Computed values

Al<sub>5</sub>As<sub>6</sub>In<sub>2</sub>P (space group No. 8), +1.8% shear strain between [100] and [010] by DFT-r2SCAN (remark: doubtful) => electron effective mass 0.34 m_e
HfSSe (space group No. 164) by optB88-vdW => electron effective mass 0.64 m_e
WMoS4 (space group P-6m2), +1.5% biaxial strain in the (0001) plane, other dimensions held by DFT (LDA) => electron effective mass 0.63 m_e
HgSe<sub>4</sub>TeZn<sub>4</sub> (space group No. 44), -1.2% biaxial strain in the (001) plane by DFT-r2SCAN => electron effective mass 0.09 m_e